Simulation summary

substrate-free HfO2 film with a thickness of 8 cation layers, cut parallel to the (110) plane of the polar Pca21 crystal, polar axis c, at +1.5% biaxial strain, bare by r2SCAN+rVV10 (remark: the same calculation in HSE06 missed its lab check; the k-mesh can miss a band edge) => bulk-referenced ionization potential (average of the two surfaces) 6.24 eV
vacuum-separated ZrO2 (111) slab containing 4 cation planes and constructed from the cubic structure (space group Fm-3m), bare, held to its symmetry by r2SCAN+rVV10 (remark: the same calculation in HSE06 missed its lab check; keeps its phase only while its symmetry is held; the k-mesh can miss a band edge) => bulk-referenced ionization potential (average of the two surfaces) 7.16 eV
freestanding (-111)-oriented monoclinic Hf0.5Zr0.5O2 (P21/c) thin film with a thickness of 8 cation layers, Hf and Zr in alternate planes, bare by one-shot HSE06 on r2SCAN+rVV10 orbitals and geometries (remark: not checked against measurements; the k-mesh can miss a band edge) => ionisation energy on the higher-vacuum-level side 7.59 eV, surface ionization potential on the side where the vacuum level lies lower 7.56 eV, electron affinity χ on the side with the higher vacuum level 2.48 eV, EEA on the low-vacuum-level side of the slab 2.45 eV, calculated bandgap (counting any surface states) 5.10 eV